Calculated properties

formula & space group & case & theory & remark & electron affinity χ [eV] \\
\hline
CdZnS2 & P-4m2 & (100) surface, 17.7 Å film & HSE06 hybrid DFT & - & 3.91 \\
orthorhombic InAlPAs(100) & #31 & t_film = 6.1 Å & HSE06@PBE & - & 4.51 \\
orthorhombic Zn₃SSeTe(100) & #44 & t_film = 4.0 Å & HSE06 hybrid DFT & - & 2.91 \\
triclinic Mg₂Pb₂Se₃Te(010) & #1 & t_film = 8.3 Å & r2SCAN meta-GGA & - & 3.37 \\
hexagonal SrRu₂O₆(101̄1) & #193 & t_film = 4.1 Å & HSE06 hybrid DFT & - & 5.50 \\
triclinic In₂SiS₂Se & #2 & atomically thin sheet, 2-layer & rVV10 & - & 3.23 \\
monoclinic Mg₂C₃(010) & #12 & t_film = 14.0 Å & DFT-LDA & - & 2.83 \\
Na3Sr3Sb2Bi & P-62m & (10-10) surface, 14.2 Å film & MS1 & - & 2.12 \\
monoclinic BaSrCrO₄(010) & #11 & t_film = 11.5 Å & HISS & - & 1.62 \\
trirutile NiTa₂O₆(001) & - & t_film = 13.5 Å & HSE06 hybrid DFT & - & 4.27 \\
monoclinic Rb₂CaZn₂S₄(010) & #12 & t_film = 7.9 Å & HSE06 hybrid DFT & - & 2.42 \\
monoclinic AsP₃ & #8 & atomically thin sheet, 4-layer & MVS & doubtful & 5.18 \\
tetragonal Li₃NbO₄(100) & #139 & t_film = 8.2 Å & r2SCAN meta-GGA & - & 3.08 \\
tetragonal Zr₂N₂O(100) & #139 & t_film = 12.0 Å & r2SCAN+rVV10 & - & 2.50 \\
orthorhombic In₄GaN₅(100) & #44 & t_film = 3.4 Å & DFT (PBEsol) & - & 4.19 \\
Cd4ZnSe2Te3 & R3m & (11-20) surface, 6.6 Å film & optPBE-vdW & - & 4.17 \\
YZnPS & - & neutral point defect P_S in a sheet, supercell size: 32 atoms & r2SCAN meta-GGA & doubtful & 5.99 \\
monoclinic Sn₃GeS₄Se₄ & #6 & atomically thin sheet, 1 layer thick & rVV10 & - & 5.70 \\
orthorhombic GaAl₂PAs₂(100) & #71 & t_film = 3.6 Å & r2SCAN meta-GGA & - & 4.60 \\
monoclinic CsAuSe₂S(001) & #15 & t_film = 7.0 Å & DFT (PBEsol) & - & 3.32 \\
Li₂HfCl₆ & - & point defect S_Cl in a sheet, 1 of 24 replaced & HSE06 hybrid DFT & - & 6.02 \\
orthorhombic Cu₂SnS₃(010) & #43 & t_film = 17.1 Å & r2SCAN+SOC & - & 4.84 \\
monoclinic ZrHgS₂(100) & #15 & t_film = 6.2 Å & rMGGAC & - & 4.41 \\
ZnAlPS & R3m & (11-20) surface, 13.4 Å film & DFT-LDA & - & 4.23 \\